Computed values

Within SOGGA11, CrAs2 (P63/mmc) is found to have a B$_{0}$ of 110 GPa.
InPSi (#160) was studied in MACE-MPA-0 (machine-learned potential), where its ΔH$_{f}$ equals -0.06 eV per atom.
NbVRh2Pt2Zn2 (C222) was studied in OFR2, where its net magnetic moment μ equals 0.08 μB/atom.
Within r²SCAN50, AuRbSe (#63) (remark: doubtful: the step to a band edge, which was taken from another method's bands, may not hold here) is found to have a theoretical band gap of 5.10 eV.
CrN$_{3}$Sc$_{2}$ (#139) was studied in PBEsol (remark: not the ground state), where its elastic stiffness constant C$_{13}$ equals 89.16 GPa, its elastic stiffness constant C$_{33}$ equals 464.6 GPa, its elastic stiffness constant C$_{44}$ equals 155.7 GPa, its maximum atom-resolved spin moment equals 2.275 μ_B, its Voigt-Reuss-Hill Poisson ratio ν$_{VRH}$ equals 0.195 and its speed of sound (longitudinal, polycrystalline) equals 9.418 km/s.
HfOSTi (#160) was studied in HSE06, where its ΔH$_{f}$ equals -1.82 eV per atom.
PdCuSn2 (Fm-3m) was studied in r2SCAN, where its ρ equals 9.066 g/cc, its ⟨d$_{NN}$⟩ equals 2.894 Å, its unit-cell edge length a equals 6.683 Å and its mean bond length between the Sn site and its 8 nearest neighbours equals 2.894 Å.
FeInRh$_{2}$ (#123) (under uniaxial strain of -4.5% in the [100] direction, other dimensions fixed) was studied in PBEsol, where its lowest zone-center optical phonon frequency (negative if imaginary) equals 145.0 cm^-1.
AlAs$_{4}$BIn$_{2}$ (#38) was studied in LDA, where its mean atomic volume equals 22.3 Å3/atom.
Pt$_{8}$W (#139) was studied in GFN1-xTB (tight binding), where its B$_{0}$ equals 187 GPa.
PbSnZn2Te4 (I-4) was studied in PET-OMAD-S (machine-learned potential), where its mean atomic volume equals 34.6 Å3/atom.
NPSc$_{2}$ (#123) was studied in PET-OMat-S (machine-learned potential), where its highest Γ-point phonon frequency of the simulation cell equals 436.9 cm^-1.